OFR2 gives Ge substituting for Ir in NbIr in P4/mmm (1 in 16) a N(E) within ~0.4 eV of EF of 0.772 states/eV per atom. OFR2 predicts that a chlorine substitutional on phosphorus in cubic Pa3P4 (protactinium phosphide) in I-43d (substituted fraction x = 1/16) has a N(E) within ~0.4 eV of EF of 1.456 states/eV per atom.